the gas-phase dissociative electron attachment e⁻ + AlH(OH2) → Al(OH2) + H⁻ was studied in ωB97M-V//ωB97X-D3(BJ) (remark: not checked against measurements; a structure keeps a stray imaginary mode), where its 0 K thermochemical limit for the reaction equals 2.41 eV. The reaction [C2H3O2]* + Ru(chd)(CO)3 → [C2H3O2]Ru(chd)(CO)2* + CO (Ru(chd)(CO)3 = tricarbonyl(1,3-cyclohexadiene)ruthenium) at a full inhibitor layer of acetic acid (bound by AcOH + OH* → C2H3O2* + H2O; 0.7 per nm²) on model SiOCH: methylated a-SiO2, 2.8 Si-CH3 nm⁻², 1.4 OH nm⁻² (1.45 nm² cell, gas at 10 Pa) was studied in transition-state theory on r²SCAN+rVV10 (remark: not checked against measurements; an unconfirmed saddle; one patch of a glass that a learned potential made; the slab may have a lower form; with estimated vibrations), where its log10 of the prefactor of the reaction from the adsorbed state in s⁻¹ at 250 °C equals 13.7 and its lg(k/s⁻¹) for the reaction starting from the adsorbed state, 250 °C equals -4.9. the gas-phase reaction ZnMe(NMe2) → Zn(NMe2) + Me was studied in r²SCAN-D4//PBE0-D3(BJ) (remark: the same calculation in ωB97M-V missed its lab check), where its BDE_298 equals 292.0 kJ/mol. Within PBE0-D3(BJ)//ωB97X-D3(BJ), electron-impact cracking of CoO(OH)2 gas to Co(OH)2⁺ + O + 2e⁻ (remark: not checked against measurements) is found to have a 0 K thermochemical limit for the reaction of 11.46 eV. Within r²SCAN+rVV10, CF3 adsorbed on the clean Ir(111) surface (coverage 0.98 per nm², intact) (remark: this method missed its lab check) is found to have an adsorption energy, negative when adsorption is favourable of -2.45 eV. An N atom (bonded to 2 H and N, and to Ru of the surface) of intact adsorbed N2H4 on ruthenium (0001) bearing a complete H adlayer in the fcc positions (coverage 0.99 per nm²) was studied in PBEsol ΔSCF on r²SCAN+rVV10 geometries (remark: not checked against measurements), where its work-function-corrected N 1s BE shift (adsorbate-free surface Φ added) relative to N bonded to 2 H and N in gas-phase N2H4 equals -0.58 eV. an antipolar Pbca ZrO2 (211) slab in vacuum (5 cation layers) (indexed on a 10.1 × 5.3 × 5.1 Å cell, at -1.5% biaxial strain, bare) was studied in PBEsol on r²SCAN+rVV10 geometries (remark: not checked against measurements), where its surface energy γ (mean of both faces, relative to the equally strained crystal) equals 1.1 J m-2, its relative energy (unstrained monoclinic P21/c bulk taken as zero) equals 362.2 meV per cation, its bulk energy change from the unstrained monoclinic (P21/c) phase to the parent crystal at the slab's strain equals 53.8 meV per cation and its magnitude of the vacuum-level step across the film equals 0.00 eV. the reactant complex of the gas-phase reaction Al(CH3CH(CH3)O)(CH3)2 + Si(OH)2(OSiH3)2 → Al(OSi(OH)(OSiH3)2)(CH3CH(CH3)O)(CH3) + CH4 (singlet; second reactant: a molecular model of a geminal silanol; surface modeled: silica) was studied in ωB97M-V//ωB97X-D3(BJ) (remark: not checked against measurements), where its enthalpy relative to the separated reactants at 298 K equals -106.5 kJ/mol. Ir(CH2CHCH2)(CH2CHCH) on Al/Ir-terminated IrAl(110) was studied in RPBE//rev-vdW-DF2 (remark: the same calculation in rev-vdW-DF2 missed its lab check), where its E_f [reference phases: Ir(s), CH4(g), H2(g)] equals 6.85 eV. Within r²SCAN + T-matrix and Boltzmann transport, a B(Ga) center in indium gallium zinc oxide (R3m) (ordered model, neutral, 1e20 defects/cm³, 300 K, relaxation-time approximation) (remark: this method missed its lab check; the real, disordered material conducts heat much less well) is found to have a frequency up to which the spectral thermal conductivity integrates to 50% of κ_lat of 1.4 THz and a MFP below which phonons contribute 50% of the lattice thermal conductivity of 270 nm. A surface W atom (bonded to 10 W, and to O of the adsorbate; 0.1 Å above the adsorbate-free surface's top heavy atom) beside reacted CoCp(CO)2 (split into C6H5CoO (on W) and CO (on W)) on uncovered (110) face of tungsten (coverage 0.88 per nm²) was studied in r²SCAN on r²SCAN+rVV10 geometries (remark: other products may be lower), where its Bader effective charge of tungsten in the ground state equals 0.21 e and its Bader charge of W with the core hole (hole charge included) equals -0.34 e. An O atom (bonded to 2 Si at 1.62 to 1.63 Å with an angle of 133°; 1.6 Å into the amorphous SiO2 from the SiO2/HfO2 interface nearest the channel's upper face) in a stack of dielectric stack of HfO2 on nitrided SiO2 on the (001) surface of silicon was studied in HSE (remark: one small model of the interface), where its q_O (IAO, ground state) equals -0.91 e. Within r²SCAN+rVV10, wurtzite Al0.67Sc0.33N with Be on 6.25% of the cation sites and compensating vacancies on 2.08% of the N sites (stress-free, one quasi-random Al29Sc16Be3N47 cell) is found to have a mean Z* of Al normal to the c axis of 2.61 e, a mean Z*_zz of Al (z ∥ c) of 2.76 e, a mean Z* of Sc normal to the c axis of 3.00 e, a mean Z*_zz of Sc (z ∥ c) of 3.26 e, a mean Z* of Be normal to the c axis of 1.80 e and a mean Z*_zz of Be (z ∥ c) of 1.69 e. Within PBE0-D3(BJ)//ωB97X-D3(BJ), electron-impact cracking of CrO2F2 gas to CrOF2⁺ + O + 2e⁻ (remark: not checked against measurements; the double hybrid and the other functionals disagree) is found to have a 0 K thermochemical limit for the reaction of 14.88 eV. Within r²SCAN-D4//ωB97X-D3(BJ), gas-phase negative ion formation via e⁻ + NbOF2 → NbOF + F⁻ (remark: not checked against measurements) is found to have a 0 K thermochemical limit for the reaction of 3.11 eV. Within optB88-vdW on rev-vdW-DF2 geometries, an ordered monolayer of the silanetriol C8H20O3Si (O-H* + R-Si(OH)3 → O-Si(OH)2R* + H2O, R = octyl) on β-Si3N4(0001) with OH at 6.0 × 10¹⁴ cm⁻² and NH at 6.0 × 10¹⁴ cm⁻² (4 molecules per nm², 2 per cell) (remark: this kind of calculation missed its lab check; such changes were mostly too negative; the silanes aren't cross-linked) is found to have a surface-dipole contribution to the work function change on coating (vacuum-level step, no band bending) of -1.54 eV.